First-principles data

When the reaction O-H* + Zr(NMe2)4 → O-Zr(NMe2)3* + HNMe2 (Zr(NMe2)4 = tetrakis(dimethylamido)zirconium) at a full inhibitor layer of acetic acid (bound by AcOH + OH* → C2H3O2* + H2O; 3.4 per nm²) on OH-terminated amorphous SiO2 (4.1 OH nm⁻²) (1.45 nm² cell, gas at 10 Pa) is calculated with transition-state theory on HSE06-D3(BJ)//r²SCAN+rVV10 (remark: not checked against measurements; from a constrained structure, not a true saddle; one patch of a glass that a learned potential made; the slab has a lower form; with estimated vibrations), the log10 of the net rate per site in s⁻¹ at 150 °C, ignoring competing reactions is -8.9, the log10 of the net rate per site in s⁻¹ at 250 °C, ignoring competing reactions is -8.2 and the log10 of the net rate per site in s⁻¹ at 350 °C, ignoring competing reactions is -7.7.